Task: estimate the r2SCAN+U result for cubic Ba2MnUO6 [Fm-3m, no. 225].
Answer: effective density of valence states at 300 K 9.4e+20 per cm³, distance to the next valence band of its spin 0.00 eV and distance to the valence top of the other spin 1.60 eV